Relaxed structures from a DFT study of interstitial C near the interface of SiO2 on 4H-SiC(1-100)

They can include metastable forms and reference structures, such as a clean host or a free molecule. Learned potentials proposed many of the starting structures, and made any amorphous part.

A periodic cell (C81H4O69Si112, charge -1, net moment 1 μB), relaxed in r2SCAN:
266
Lattice="12.3112 0 0 0 10.0772 0 -0.1149 0.7693 25.09" pbc="T T T"
Si 7.629 5.164 0.218
Si 4.529 5.281 0.197
C 7.759 7.064 0.216
C 4.608 7.194 0.173
H 3.039 10.032 0.169
C 1.506 7.17 0.261
Si 10.786 5.09 0.41
Si 1.486 5.296 0.379
C 10.743 6.998 0.368
Si 12.138 2.778 0.812
Si 6.085 2.686 1.145
Si 2.999 2.777 1.136
C 6.074 4.574 1.066
Si 3.054 7.776 1.141
Si 6.164 7.776 1.062
Si 9.167 2.699 1.213
C 9.132 4.552 1.175
C 3.054 4.677 1.21
Si 9.221 7.745 1.2
Si 12.28 7.727 1.204
C 3.033 9.641 1.196
C 9.18 9.638 1.184
C 12.221 9.589 1.191
C 6.157 9.656 1.168
C 0.044 4.645 1.307
Si 1.47 0.244 2.005
Si 4.58 0.212 2.024
C 1.466 2.127 1.967
C 4.544 2.106 2.015
C 10.735 2.087 2.007
Si 7.659 0.194 2.092
Si 10.726 0.199 2.067
C 7.617 2.088 2.079
Si 6.113 5.219 2.887
Si 9.181 5.219 2.936
C 6.151 7.121 2.863
C 3.055 7.151 2.932
Si -0.003 5.236 3.013
Si 3.048 5.258 2.965
C 9.213 7.116 2.961
C 12.289 7.128 2.986
Si 1.493 2.719 3.755
Si 4.565 2.716 3.799
Si 7.649 2.713 3.829
Si 10.755 2.71 3.778
C 4.59 4.609 3.823
C 7.642 4.601 3.823
C 10.73 4.601 3.834
Si 7.668 7.744 3.814
Si 1.515 7.777 3.831
Si 4.603 7.762 3.787
Si 10.75 7.756 3.844
C 4.592 9.649 3.81
C 10.732 9.642 3.846
C 1.498 9.662 3.81
C 1.531 4.61 3.884
C 7.664 9.63 3.853
Si 3.039 0.204 4.688
Si 6.12 0.196 4.708
Si 9.205 0.198 4.724
Si 12.279 0.204 4.707
C 3.03 2.096 4.69
C 6.109 2.089 4.701
C 9.207 2.093 4.704
C 12.277 2.097 4.696
Si 1.516 5.236 5.632
Si 4.59 5.235 5.592
Si 7.657 5.233 5.595
Si 10.735 5.231 5.601
C 1.515 7.135 5.621
C 4.599 7.132 5.582
C 7.667 7.126 5.599
C 10.744 7.127 5.62
Si 3.035 2.714 6.46
Si 6.121 2.712 6.461
Si 9.212 2.714 6.479
Si 12.273 2.718 6.467
C 3.058 4.605 6.516
C 6.119 4.6 6.481
C 9.203 4.603 6.495
C 12.269 4.608 6.509
Si -0.031 7.754 6.503
Si 3.058 7.755 6.485
Si 6.133 7.753 6.476
Si 9.207 7.753 6.492
C 3.044 9.643 6.48
C 6.129 9.64 6.487
C 9.211 9.642 6.505
C 12.278 9.643 6.495
C 4.582 2.086 7.331
C 1.491 2.09 7.358
C 7.665 2.088 7.355
C 10.75 2.098 7.397
Si 1.503 10.272 7.37
Si 4.585 10.269 7.353
Si 7.67 10.272 7.369
Si 10.75 10.276 7.391
Si 6.122 5.231 8.242
Si 3.056 5.23 8.291
Si 9.207 5.235 8.267
Si 12.261 5.233 8.285
C -0.038 7.127 8.296
C 3.062 7.126 8.28
C 6.143 7.124 8.254
C 9.21 7.129 8.277
Si 1.484 2.705 9.126
Si 4.59 2.711 9.081
Si 7.664 2.713 9.121
C 7.656 4.601 9.109
Si 4.621 7.739 9.147
C 4.594 9.623 9.128
Si 10.751 2.72 9.184
C 1.488 4.595 9.162
C 4.609 4.6 9.182
C 10.727 4.612 9.221
Si 1.512 7.75 9.158
Si 7.675 7.755 9.156
Si 10.731 7.756 9.187
C 1.499 9.637 9.16
C 7.679 9.64 9.15
C 10.755 9.645 9.18
C 3.049 2.053 9.92
C 6.109 2.076 9.963
C 9.196 2.085 10.027
Si 3.058 10.233 10.01
Si 6.128 10.269 9.996
Si 9.216 10.279 10.048
C -0.016 2.104 10.116
Si -0.024 10.277 10.087
Si 1.483 5.24 10.925
Si 7.649 5.239 10.851
C 1.518 7.131 10.943
C 4.664 7.118 10.94
C 7.681 7.138 10.946
Si 4.648 5.224 10.989
Si 10.719 5.262 11.024
C 10.712 7.155 11.003
Si 3.034 2.703 11.615
Si 6.068 2.68 11.714
Si 9.21 2.688 11.797
C 3.033 4.591 11.756
C 9.123 4.565 11.784
Si 3.11 7.7 11.783
Si -0.03 7.766 11.819
Si 6.173 7.804 11.838
C 3.073 9.572 11.801
C 6.138 9.678 11.769
C 9.22 9.697 11.844
Si -0.016 2.757 11.933
C 6.209 4.553 11.868
C -0.046 4.653 11.942
Si 9.176 7.82 11.881
C -0.019 9.629 11.891
C 4.516 2.093 12.594
C 7.604 2.117 12.636
C 1.612 2.05 12.658
C 10.733 2.089 12.725
Si 1.569 10.223 12.696
Si 4.591 10.279 12.655
Si 7.649 10.33 12.678
Si 10.761 10.292 12.796
O 8.702 4.942 13.16
O 3.281 6.929 13.241
O 12.238 7.107 13.325
Si 7.157 4.446 13.526
Si 2.991 5.336 13.46
O 6.381 7.498 13.471
O 8.974 7.564 13.518
Si 0.082 5.508 13.627
H 10.663 2.481 13.749
O 7.31 2.834 13.893
O 2.125 2.521 13.961
Si 3.77 2.774 14.128
H 4.625 9.824 14.061
O 1.565 5.249 14.208
O 1.726 9.715 14.231
O 7.61 9.722 14.197
O 4.007 4.402 14.335
Si 7.655 8.092 14.344
O 10.821 9.821 14.371
O 11.392 5.092 14.826
O 6.654 5.119 14.872
O 4.217 2.068 15.487
Si 1.764 8.99 15.671
O 2.797 7.73 15.751
O 7.65 7.81 15.939
Si 11.188 9.398 15.895
O 0.239 8.508 15.966
Si 11.345 4.676 16.389
Si 6.119 5.152 16.391
O 11.027 3.088 16.467
O 5.087 6.403 16.459
O 9.959 8.657 16.608
O 11.516 0.604 16.803
Si 3.999 7.518 16.835
O 2.285 10.082 16.766
Si 4.207 2.826 16.918
O 5.494 3.775 16.968
O 2.959 3.843 17.075
O 10.136 5.445 17.116
O 4.635 9.019 17.091
O 0.46 4.915 17.162
Si 8.508 8.342 17.25
O 7.432 5.256 17.279
Si 11.704 2.02 17.479
O 0.946 2.402 17.71
Si 3.598 10.135 17.732
Si 1.549 3.903 17.845
O 4.179 1.561 17.937
Si 8.805 5.522 18.036
O 7.783 9.631 17.97
O 3.278 7.089 18.224
O 8.676 7.134 18.356
O 11.043 2.125 18.94
O 8.896 4.353 19.174
O 3.212 9.573 19.203
O 1.861 4.28 19.38
Si 8.033 10.184 19.515
Si 3.355 7.991 19.574
O 9.606 9.763 19.62
O 7.913 1.769 19.802
O 4.836 7.747 20.165
Si 8.576 3.235 20.345
O 11.713 8.136 20.362
Si 11.3 2.135 20.545
O 2.09 7.574 20.459
O 7.024 9.296 20.477
Si 10.68 9.343 20.755
Si 1.233 4.304 20.875
O 0.238 3.036 21.01
O 0.379 5.685 20.989
O 9.933 2.786 21.113
Si 0.62 7.286 21.065
Si 6.129 8.046 21.095
O 11.538 10.692 21.05
O 6.968 6.662 21.26
O 7.796 4.159 21.462
O 9.672 8.93 21.937
O 2.445 4.165 21.964
Si 7.818 5.625 22.201
O 9.271 6.379 22.391
O 5.508 8.331 22.549
O 0.654 7.74 22.593
Si 9.396 7.859 23.088
O 2.939 8.892 23.101
H 10.839 4.16 23.392
Si 2.754 4.516 23.523
Si 1.411 8.684 23.648
Si 4.469 8.906 23.629
O 0.702 10.143 23.611
O 7.31 5.457 23.738
O 4.938 10.48 23.743
O 4.093 5.453 23.76
O 7.615 0.844 23.85
O 10.47 0.87 23.902
O 8.017 8.215 23.91
O 1.461 5.396 23.97
O 10.682 8.103 24.04
C 11.024 4.49 24.405
Si 11.999 0.92 24.54
Si 6.151 1.104 24.56
Si 9.035 1.176 24.607
O 2.927 3.266 24.571
O 0.187 2.434 24.688
O 5.948 2.714 24.753
O 8.944 2.79 24.817

A periodic cell (C81H4O69Si112, charge -1, net moment 1 μB), relaxed in r2SCAN:
266
Lattice="12.3112 0 0 0 10.0772 0 -0.1149 0.7693 25.09" pbc="T T T"
Si 4.532 5.254 0.15
C 4.619 7.176 0.141
C 7.729 7.107 0.211
C 1.507 7.162 0.235
H 3.049 10.022 0.181
Si 1.503 5.275 0.303
C 10.751 7.037 0.431
Si 10.734 5.199 0.555
C 6.133 4.568 0.969
Si 6.144 2.687 1.127
Si 3.049 2.767 1.122
C 0.019 4.496 1.122
Si 3.075 7.749 1.131
Si 6.157 7.783 1.066
Si -0.002 2.602 1.175
C 3.054 4.658 1.173
Si -0.001 7.746 1.204
Si 9.197 7.715 1.243
C 3.063 9.618 1.202
C 9.201 9.597 1.234
C 12.267 9.605 1.215
C 6.172 9.653 1.17
C 9.332 4.364 1.342
Si 9.261 2.563 1.366
Si 4.609 0.2 2.032
C 1.554 2.069 2.039
C 4.583 2.1 1.997
Si 10.76 0.114 2.143
Si 1.524 0.174 2.061
Si 7.667 0.155 2.124
C 7.644 2.045 2.109
C 10.818 1.983 2.153
Si 6.157 5.206 2.838
C 6.17 7.104 2.849
Si 3.067 5.234 2.941
C 3.076 7.12 2.915
Si -0.012 5.174 2.958
Si 9.19 5.182 2.968
C -0.004 7.072 2.952
C 9.224 7.072 2.984
Si 1.533 2.685 3.836
Si 4.594 2.698 3.802
C 1.532 4.573 3.835
C 4.618 4.588 3.784
C 7.648 4.573 3.83
Si 1.536 7.725 3.832
Si 4.625 7.736 3.785
Si 7.68 7.711 3.833
C 1.521 9.613 3.834
C 4.613 9.625 3.808
Si 7.66 2.687 3.865
Si 10.775 2.669 3.885
C 10.755 4.559 3.854
Si 10.768 7.695 3.864
C 7.68 9.596 3.872
C 10.758 9.575 3.891
Si -0.008 0.158 4.749
Si 3.069 0.168 4.712
Si 6.137 0.169 4.729
C 0 2.054 4.746
C 3.067 2.063 4.707
C 6.119 2.061 4.712
C 9.215 2.053 4.743
Si 9.22 0.156 4.757
Si 1.524 5.201 5.623
Si 4.613 5.212 5.58
Si 7.668 5.201 5.608
Si 10.762 5.198 5.627
C 1.534 7.098 5.613
C 4.62 7.108 5.572
C 7.684 7.095 5.607
C 10.769 7.085 5.631
Si -0.011 2.689 6.511
Si 3.056 2.691 6.481
Si 6.134 2.689 6.479
Si 9.218 2.687 6.514
C -0.017 4.575 6.521
C 3.076 4.58 6.494
C 6.131 4.574 6.484
C 9.219 4.574 6.501
Si -0.009 7.723 6.518
Si 3.08 7.727 6.489
Si 6.15 7.73 6.487
Si 9.226 7.724 6.508
C -0.01 9.609 6.517
C 3.066 9.614 6.489
C 6.145 9.616 6.496
C 9.228 9.61 6.522
C 4.598 2.063 7.348
C 1.517 2.061 7.382
C 7.672 2.062 7.377
C 10.764 2.07 7.417
Si 1.527 10.243 7.388
Si 4.604 10.243 7.368
Si 7.685 10.244 7.387
Si 10.767 10.246 7.409
Si 6.133 5.212 8.248
Si -0.031 5.213 8.297
Si 3.078 5.212 8.283
Si 9.228 5.214 8.277
C -0.017 7.102 8.303
C 3.082 7.104 8.276
C 6.162 7.102 8.258
C 9.229 7.105 8.284
Si 1.505 2.685 9.145
Si 4.605 2.694 9.101
Si 7.674 2.695 9.141
C 7.67 4.583 9.116
Si 4.64 7.722 9.149
C 4.614 9.605 9.137
Si 10.764 2.702 9.204
C 1.512 4.576 9.162
C 4.622 4.581 9.184
C 10.745 4.591 9.229
Si 1.534 7.732 9.159
Si 7.693 7.737 9.161
Si 10.75 7.737 9.191
C 1.522 9.617 9.171
C 7.696 9.621 9.162
C 10.773 9.626 9.189
C 3.066 2.036 9.934
C 6.121 2.06 9.981
C 9.207 2.07 10.041
Si 3.079 10.218 10.022
Si 6.146 10.254 10.011
C -0.001 2.088 10.123
Si -0.006 10.262 10.091
Si 9.231 10.264 10.06
Si 1.504 5.227 10.925
Si 7.662 5.228 10.86
C 1.539 7.118 10.943
C 4.681 7.103 10.941
Si 4.662 5.208 10.993
Si 10.734 5.247 11.032
C 7.698 7.126 10.952
C 10.73 7.14 11.007
Si 3.054 2.695 11.625
Si 6.077 2.671 11.728
Si 9.221 2.681 11.809
C 3.049 4.582 11.763
C 9.135 4.558 11.797
Si 3.128 7.69 11.786
Si -0.012 7.757 11.817
Si 6.189 7.794 11.841
C 3.094 9.56 11.807
C 6.153 9.666 11.782
Si -0.001 2.748 11.934
C 6.221 4.545 11.879
C -0.026 4.643 11.937
Si 9.194 7.809 11.887
C -0.006 9.618 11.886
C 9.237 9.685 11.851
C 4.529 2.082 12.614
C 7.615 2.111 12.649
C 1.625 2.044 12.656
C 10.749 2.082 12.727
Si 1.578 10.221 12.672
Si 4.607 10.268 12.668
Si 7.664 10.324 12.681
Si 10.777 10.287 12.788
O 8.709 4.938 13.174
O 3.294 6.921 13.248
O -0.05 7.099 13.326
Si 7.163 4.443 13.541
Si 3 5.329 13.463
O 6.399 7.485 13.476
O 8.993 7.557 13.526
Si 0.099 5.499 13.615
H 10.682 2.467 13.754
O 7.318 2.83 13.907
O 2.132 2.506 13.967
Si 3.775 2.769 14.138
H 4.64 9.817 14.078
O 1.574 5.239 14.216
O 1.707 9.714 14.204
O 7.629 9.719 14.202
O 4.012 4.399 14.346
Si 7.671 8.089 14.34
O 10.837 9.835 14.369
O 11.384 5.071 14.789
O 6.657 5.116 14.893
O 4.209 2.095 15.519
Si 1.753 9.028 15.649
O 2.794 7.78 15.739
O 7.653 7.821 15.939
Si 11.191 9.433 15.895
O 0.238 8.543 15.985
Si 11.302 4.706 16.358
Si 6.092 5.195 16.399
O 10.965 3.126 16.495
O 5.069 6.457 16.456
O 9.96 8.697 16.603
O 2.269 10.168 16.693
O 11.5 0.645 16.804
Si 3.975 7.566 16.837
Si 4.169 2.876 16.935
O 5.448 3.835 16.998
O 10.085 5.512 17.033
O 2.91 3.881 17.092
O 0.409 4.959 17.141
O 4.592 9.07 17.134
Si 8.508 8.389 17.231
O 7.383 5.316 17.319
Si 11.652 2.057 17.495
O 0.887 2.456 17.747
Si 3.534 10.202 17.712
Si 1.491 3.958 17.843
O 7.79 9.694 17.93
O 4.132 1.615 17.964
Si 8.791 5.592 18.003
O 3.216 7.127 18.207
O 8.684 7.196 18.348
O 10.973 2.132 18.954
O 8.94 4.426 19.137
O 3.026 9.642 19.148
O 1.765 4.371 19.379
Si 3.236 8.074 19.525
Si 7.986 10.284 19.463
O 7.867 1.868 19.703
O 9.53 9.825 19.687
O 4.716 7.934 20.124
Si 8.518 3.317 20.275
O 2.018 7.609 20.441
O 11.655 8.193 20.354
O 6.919 9.469 20.418
Si 11.208 2.185 20.558
Si 10.623 9.389 20.793
Si 1.155 4.356 20.876
O 6.908 6.804 20.918
O 0.136 3.108 21.012
Si 6.053 8.184 20.976
O 11.462 0.675 21.1
O 9.831 2.842 21.111
O 0.334 5.752 21.074
Si 0.56 7.36 21.073
O 7.651 4.252 21.323
O 2.391 4.129 21.932
Si 7.6 5.766 21.961
O 9.688 8.917 22.005
O 9.079 6.411 22.292
O 5.523 8.347 22.493
O 0.613 7.915 22.573
Si 9.365 7.806 23.112
O 2.956 8.941 23.099
O 6.787 5.785 23.372
Si 2.712 4.488 23.482
Si 4.499 8.909 23.6
O 4.044 5.415 23.73
Si 1.428 8.777 23.65
O 0.795 10.292 23.7
O 4.991 10.476 23.736
O 10.507 0.761 23.929
O 7.67 0.888 23.879
O 1.43 5.407 23.888
O 8.054 8.344 23.949
O 10.69 7.912 24.062
H 9.159 4.531 24.272
Si 11.995 0.991 24.593
Si 6.192 1.101 24.567
O 2.846 3.244 24.558
Si 9.09 1.108 24.658
O 5.998 2.715 24.737
O -0.107 2.614 24.778
O 9.154 2.711 24.938
C 9.05 5.431 24.867
Si 7.352 6.055 24.91

A periodic cell (C81H4O69Si112, charge -2), relaxed in r2SCAN:
266
Lattice="12.3112 0 0 0 10.0772 0 -0.1149 0.7693 25.09" pbc="T T T"
Si 7.709 5.169 0.115
C 7.824 7.065 0.147
Si 4.562 5.284 0.167
C 4.624 7.2 0.16
H 3.054 10.043 0.182
Si 1.466 5.316 0.295
Si 10.748 5.256 0.255
C 1.502 7.209 0.253
C 10.778 7.146 0.48
C 6.117 4.589 1.032
Si 6.223 7.766 1.014
Si 6.125 2.713 1.131
Si 3.045 2.807 1.131
Si 3.074 7.774 1.126
Si -0.003 2.697 1.156
Si 9.206 2.732 1.231
C 9.19 4.556 1.157
C 12.299 4.569 1.161
C 3.05 4.698 1.177
Si 9.231 7.776 1.208
Si 12.304 7.794 1.224
C 3.064 9.646 1.207
C 6.191 9.659 1.163
C 9.212 9.679 1.187
C 12.262 9.675 1.204
Si 1.516 0.225 2.038
Si 4.62 0.215 2.015
C 1.547 2.115 2.042
C 4.574 2.117 2.008
Si 7.689 0.21 2.083
Si 10.741 0.206 2.09
C 7.647 2.103 2.082
C 10.765 2.097 2.077
C 6.171 7.128 2.847
Si 6.14 5.227 2.851
Si 9.195 5.223 2.903
Si 12.292 5.219 2.927
Si 3.061 5.265 2.937
C 3.071 7.154 2.927
C 0.005 7.121 2.983
C 9.206 7.121 2.982
Si 1.529 2.728 3.814
Si 4.59 2.726 3.792
Si 7.665 2.725 3.826
Si 10.757 2.726 3.825
C 1.526 4.615 3.846
C 4.605 4.615 3.802
C 7.656 4.608 3.817
C 10.745 4.61 3.827
Si 7.677 7.745 3.812
Si 10.756 7.743 3.833
Si 1.533 7.763 3.833
Si 4.627 7.763 3.769
C 1.519 9.654 3.83
C 4.614 9.654 3.809
C 7.682 9.638 3.853
C 10.751 9.636 3.86
Si -0.018 0.2 4.717
Si 3.065 0.2 4.694
Si 6.141 0.201 4.704
Si 9.217 0.196 4.728
C -0.015 2.098 4.718
C 3.062 2.096 4.707
C 6.126 2.094 4.703
C 9.216 2.095 4.725
Si 1.517 5.241 5.61
Si 4.603 5.239 5.574
Si 7.667 5.24 5.582
Si 10.749 5.24 5.59
C 1.528 7.136 5.627
C 4.612 7.137 5.576
C 7.672 7.132 5.606
C 10.756 7.13 5.624
Si -0.025 2.72 6.482
Si 3.055 2.718 6.47
Si 6.134 2.717 6.46
Si 9.219 2.719 6.488
C 3.065 4.609 6.501
C 6.129 4.604 6.477
C 9.214 4.608 6.491
C 12.279 4.61 6.507
Si -0.021 7.754 6.503
Si 3.074 7.754 6.484
Si 6.143 7.756 6.476
Si 9.215 7.754 6.49
C -0.02 9.643 6.505
C 3.06 9.644 6.486
C 6.141 9.645 6.489
C 9.222 9.644 6.511
C 4.598 2.09 7.339
C 1.507 2.092 7.366
C 7.674 2.091 7.364
C 10.759 2.1 7.406
Si 1.516 10.273 7.373
Si 4.6 10.271 7.355
Si 7.681 10.274 7.372
Si 10.759 10.277 7.394
Si 6.129 5.234 8.237
Si 3.062 5.233 8.282
Si 9.214 5.238 8.264
Si 12.269 5.236 8.283
C -0.031 7.129 8.3
C 3.071 7.128 8.282
C 6.149 7.127 8.257
C 9.216 7.132 8.279
Si 1.494 2.707 9.13
Si 4.601 2.714 9.085
Si 7.671 2.717 9.126
C 7.662 4.605 9.111
Si 4.629 7.741 9.15
C 4.605 9.626 9.13
Si 10.757 2.723 9.189
C 1.496 4.598 9.16
C 4.614 4.603 9.18
C 10.733 4.614 9.222
Si 1.52 7.752 9.158
Si 7.681 7.756 9.157
Si 10.736 7.757 9.188
C 1.508 9.639 9.162
C 7.687 9.643 9.155
C 10.761 9.647 9.183
C 3.059 2.056 9.924
C 6.116 2.078 9.972
C 9.202 2.088 10.035
Si 3.068 10.235 10.008
Si 6.136 10.271 10.002
C -0.008 2.105 10.118
Si -0.02 10.277 10.085
Si 9.222 10.281 10.054
Si 1.487 5.241 10.924
Si 7.651 5.241 10.855
C 1.522 7.133 10.944
C 4.669 7.12 10.943
C 7.685 7.14 10.949
Si 4.651 5.226 10.988
Si 10.72 5.263 11.027
C 10.714 7.156 11.004
Si 3.04 2.705 11.619
Si 6.072 2.682 11.722
Si 9.213 2.691 11.807
C 3.036 4.593 11.756
C 9.122 4.568 11.793
Si 3.114 7.703 11.783
Si -0.029 7.766 11.82
Si 6.179 7.806 11.844
C 3.08 9.575 11.794
C 6.142 9.681 11.775
C 9.224 9.699 11.85
Si -0.012 2.758 11.933
C 6.209 4.555 11.871
C -0.043 4.653 11.939
Si 9.179 7.822 11.886
C -0.021 9.63 11.885
C 4.519 2.095 12.602
C 7.606 2.12 12.646
C 1.615 2.05 12.655
C 10.739 2.09 12.729
Si 1.569 10.222 12.678
Si 4.593 10.281 12.659
Si 7.652 10.33 12.688
Si 10.764 10.293 12.805
O 8.694 4.949 13.168
O 3.282 6.931 13.241
O 12.233 7.102 13.324
Si 7.147 4.454 13.539
Si 2.988 5.339 13.461
O 6.388 7.498 13.474
O 8.978 7.566 13.521
Si 0.076 5.504 13.63
H 10.675 2.481 13.755
O 7.308 2.839 13.9
O 2.124 2.512 13.962
Si 3.767 2.774 14.137
H 4.621 9.824 14.064
O 1.562 5.25 14.205
O 1.712 9.681 14.193
O 7.613 9.72 14.204
O 3.999 4.403 14.336
Si 7.66 8.088 14.358
O 10.82 9.824 14.378
O 11.382 5.072 14.816
O 6.619 5.119 14.878
O 4.207 2.079 15.501
Si 1.75 8.987 15.646
O 2.788 7.737 15.747
O 7.648 7.797 15.946
O 0.231 8.496 15.948
Si 11.179 9.382 15.906
O 11.03 3.045 16.437
Si 11.319 4.639 16.38
Si 6.09 5.165 16.407
O 5.064 6.423 16.48
O 9.957 8.616 16.596
O 2.259 10.134 16.677
O 11.502 0.575 16.829
Si 4.168 2.839 16.935
Si 3.963 7.53 16.865
O 5.451 3.792 16.981
O 2.917 3.852 17.08
O 10.093 5.382 17.093
O 4.574 9.041 17.129
O 0.424 4.898 17.158
O 7.406 5.251 17.28
Si 8.517 8.297 17.275
Si 11.683 2 17.495
O 0.926 2.39 17.724
Si 3.51 10.16 17.721
O 4.118 1.574 17.949
Si 1.511 3.898 17.864
O 7.81 9.575 18.01
Si 8.784 5.467 18.054
O 3.211 7.099 18.232
O 8.69 7.081 18.358
O 11.01 2.136 18.941
O 8.857 4.266 19.147
O 2.983 9.6 19.142
O 1.807 4.29 19.393
Si 3.264 8.045 19.563
Si 8.046 10.096 19.58
O 9.613 9.708 19.713
O 7.874 1.682 19.82
O 4.768 7.982 20.083
Si 8.503 3.173 20.35
O 11.81 8.152 20.253
O 2.124 7.542 20.543
O 7.063 9.167 20.517
Si 11.258 2.124 20.557
Si 10.746 9.287 20.805
Si 1.198 4.312 20.903
O 0.174 3.068 21.019
O 11.571 10.691 21.027
O 9.871 2.742 21.115
O 0.407 5.714 21.071
Si 0.617 7.322 21.102
Si 6.042 7.986 21.076
O 6.451 6.42 21.178
O 7.649 4.083 21.395
O 8.837 6.613 21.812
O 2.441 4.106 21.956
Si 7.613 5.627 22.045
O 9.966 8.775 22.058
O 5.461 8.339 22.533
O 0.607 7.946 22.575
H 10.319 5.085 23.068
Si 9.63 7.525 23.114
O 2.927 8.987 23.138
Si 2.769 4.51 23.496
C 10.483 6.003 23.62
Si 4.468 8.937 23.625
O 4.128 5.408 23.75
O 7.292 5.438 23.659
Si 1.386 8.822 23.663
O 0.796 10.354 23.694
O 4.974 10.501 23.749
O 7.66 0.883 23.858
O 10.518 1.02 23.851
O 1.506 5.448 23.89
O 8.085 8.105 23.85
O 10.585 8.514 24.278
Si 6.194 1.116 24.557
Si 11.989 1.069 24.563
Si 9.089 1.21 24.592
O 2.878 3.267 24.578
O -0.045 2.686 24.783
O 5.972 2.725 24.753
O 9.041 2.834 24.838
